DFT results

formula  symmetry  method  remark  mixing energy relative to Ti<sub>2</sub>CrN<sub>3</sub> and Ti<sub>2</sub>MoN<sub>3</sub> in the Immm structure [meV/atom]
MoCrTi<sub>4</sub>N<sub>6</sub>  C2/m, No. 12  LDA  doubtful: it includes the strain energy of another functional's geometry  7.118